Simulation summary

Within transition-state theory on r2SCAN+rVV10, octylphosphonic acid adsorbed on a-HfO2 with a surface OH coverage of 6.7 per nm² (2.39 nm² cell) (remark: not checked against measurements; one patch of a glass that a learned potential made) is found to have an Arrhenius activation energy for molecular desorption (250 °C) of 2.36 eV, a log10 of the prefactor of molecular desorption in s⁻¹ at 250 °C of 22.2, a log10 of the rate constant for non-dissociative desorption in s⁻¹ at 150 °C of -5.9, a log10 of the rate constant for non-dissociative desorption in s⁻¹ at 250 °C of -0.5, a log10 of the rate constant for non-dissociative desorption in s⁻¹ at 350 °C of 3.1 and a log10 of the rate constant for non-dissociative desorption in s⁻¹ at 450 °C of 5.7.